Computed values

DFT-HSE06 run on alpha-Al2O3 (R-3c), As on O's site, charge 0, spin 1/2, about C2 symmetry, nucleus: As with 4 Al at 2.15 to 2.28 Å, part of the defect and with the most spin finished: eQV_zz/h at the ⁷⁵As nucleus = 353 MHz, asymmetry parameter η = 0.05, N↑ − N↓ in the atom's Voronoi cell = 0.595 electrons, s-orbital spin population in the atom's PAW sphere = 0.006 electrons, Np↑ − Np↓ in the atom's PAW sphere = 0.376 electrons, d-orbital spin population in the atom's PAW sphere = 0.003 electrons
DD-PBE0 on HSE06 geometries run on zinc-blende gallium monoarsenide (F-43m), P_Ga center, charge +1, spin 1/2, about C3v symmetry, nucleus: As with 4 Ga at 2.45 Å, 7.99 Å from the atom with the most spin, mean of 6 alike (remark: rough, as it's sensitive to the k-mesh) finished: eQV_zz/h at the ⁷⁵As nucleus = 6.18 MHz
DFT-HSE06 run on wurtzite gallium mononitride (P6_3mc), As_N-v_N associate, charge 0, spin 1/2, about Cs symmetry, nucleus: As with 4 Ga at 2.27 to 2.31 Å, part of the defect, 3.56 Å from the atom with the most spin finished: eQV_zz/h at the ⁷⁵As nucleus = 47.4 MHz, asymmetry parameter η = 0.34, N↑ − N↓ in the atom's Voronoi cell = -0.004 electrons, s-orbital spin population in the atom's PAW sphere = -0.001 electrons, Np↑ − Np↓ in the atom's PAW sphere = -0.003 electrons
PBEsol on HSE06 geometries run on 4H-carborundum, As_Si-O_i associate, 4H polytype, charge 0, spin 1/2, on the quasi-cubic site of Si, about C1 symmetry, nucleus: As with 4 C at 1.89 to 1.92 Å, part of the defect, 3.66 Å from the atom with the most spin (remark: this charge is never the stable one; probably depends on the cell's size) finished: eQV_zz/h at the ⁷⁵As nucleus = -25.7 MHz, N↑ − N↓ in the atom's Voronoi cell = 0.012 electrons
DFT-HSE06 run on quartz (silicon(IV) oxide) (P3_221), As_Si-B_Si associate, charge +1, spin 1/2, about C1 symmetry, nucleus: As with 4 O at 1.66 to 1.68 Å, part of the defect, 3.92 Å from the atom with the most spin (remark: HSE06, which gave the structure, may spread the hole too far) finished: eQV_zz/h at the ⁷⁵As nucleus = -36.3 MHz, asymmetry parameter η = 0.61, N↑ − N↓ in the atom's Voronoi cell = -0.001 electrons
PBEsol on HSE06 geometries run on monoclinic zirconium(IV) oxide, As_Zr center, charge -2, spin 1/2, about C1 symmetry, nucleus: As with 2 O at 1.84 to 1.85 Å, part of the defect and with the most spin (remark: this charge is never the stable one) finished: eQV_zz/h at the ⁷⁵As nucleus = -196 MHz, N↑ − N↓ in the atom's Voronoi cell = 0.514 electrons
DFT-HSE06 run on diamond cubic elemental silicon (Fd-3m), As_Si-Zn_Si associate, charge +1, spin 1, about C3v symmetry, nucleus: As with 3 Si at 2.39 Å and 1 Zn at 2.44 Å, part of the defect, 2.44 Å from the atom with the most spin (remark: the ground state is unsure; probably depends on the cell's size) finished: eQV_zz/h at the ⁷⁵As nucleus = -104 MHz, asymmetry parameter η = 0.00, N↑ − N↓ in the atom's Voronoi cell = 0.009 electrons, s-orbital spin population in the atom's PAW sphere = -0.002 electrons, Np↑ − Np↓ in the atom's PAW sphere = 0.002 electrons, d-orbital spin population in the atom's PAW sphere = 0.002 electrons
PBEsol on HSE06 geometries run on wurtzite aluminium nitride, As_Al center, charge -3, spin 1/2, about C1 symmetry, nucleus: As with 1 N at 2.01 Å and 2 Al at 2.52 to 2.58 Å, part of the defect and with the most spin (remark: this charge is never the stable one) finished: eQV_zz/h at the ⁷⁵As nucleus = -296 MHz, N↑ − N↓ in the atom's Voronoi cell = 0.411 electrons
DD-PBE0 on HSE06 geometries run on carbon (Fd-3m), As_C center, charge 0, spin 1/2, about C3v symmetry, nucleus: As with 4 C at 1.77 to 1.79 Å, part of the defect and with the most spin (remark: the cell is far too small for this state) finished: eQV_zz/h at the ⁷⁵As nucleus = -24.6 MHz, N↑ − N↓ in the atom's Voronoi cell = 0.077 electrons
DFT-HSE06 run on beta-trisilicon tetranitride, As_Si center, charge 0, spin 1/2, about Cs symmetry, nucleus: As with 4 N at 1.84 to 1.93 Å, part of the defect and with the most spin (remark: this charge is never the stable one) finished: eQV_zz/h at the ⁷⁵As nucleus = -52.9 MHz, asymmetry parameter η = 0.28, N↑ − N↓ in the atom's Voronoi cell = 0.300 electrons, s-orbital spin population in the atom's PAW sphere = 0.198 electrons, Np↑ − Np↓ in the atom's PAW sphere = 0.039 electrons, d-orbital spin population in the atom's PAW sphere = 0.012 electrons
DD-PBE0 on HSE06 geometries run on beta-Ga2O3 (C2/m), As on O's site, charge 0, spin 1/2, on the O site with 3 Ga at a mean 1.91 Å, about Cs symmetry, nucleus: As with 3 Ga at 2.26 to 2.34 Å, part of the defect and with the most spin (remark: this charge is never the stable one) finished: eQV_zz/h at the ⁷⁵As nucleus = 260 MHz, N↑ − N↓ in the atom's Voronoi cell = 0.606 electrons